With r2SCAN, we obtain for KInSn2 [P2_12_12_1, orthorhombic] a ρ of 5.06 g/cc, a decomposition energy (negative if stable) of -2 meV atom⁻¹ and an E_coh of 2.70 eV atom⁻¹.